The reaction O-H* + TiI4 → O-TiI3* + HI on methylated amorphous SiO2 (a model of SiOCH), with 2.8 Si-CH3 and 1.4 OH per nm² (1.45 nm² cell) was studied in rev-vdW-DF2//r2SCAN+rVV10 (remark: not checked against measurements; one patch of a glass that a learned potential made; the slab may have a lower form), where its adsorbed-product state energy with respect to the isolated reactants equals -0.62 eV, its energy of the separated products relative to the separated reactants equals -0.43 eV and its desorption energy of the gaseous by-product equals 0.19 eV. the reaction BN* → B* + N* on Mo(321) was studied in rev-vdW-DF2 (remark: not checked against measurements), where its reaction energy at infinite separation of the adsorbed species equals 0.65 eV. Within rev-vdW-DF2, the reaction CHCHCCH* → CHCCHC* + H* on Ru(10-11) (remark: not checked against measurements) is found to have a reaction energy at infinite separation of the adsorbed species of -0.31 eV.